DFT results

Formula & Symmetry & Functional & Result \\
\hline
YSc2AlN & P4/mmm & r2SCAN meta-GGA & unscreened Drude plasma frequency ħω_p 3.06 eV; minimum unscreened ħω_p over polarizations 2.97 eV; lowest plasmon energy 0.67 eV; interband absorption edge 0.82 eV; width of the transparent region above the plasmon frequency 0.16 eV; total solar absorptance of an opaque surface 52 % \\
orthorhombic ordered Sr$_{0.5}$Ca$_{0.5}$H$_{2}$ & Pnma, #62 & r2SCAN meta-GGA & hole effective mass along b 1.3 m₀; m$_{h}$* along c 1.7 m₀; hole effective mass along the a axis 3.3 m₀ \\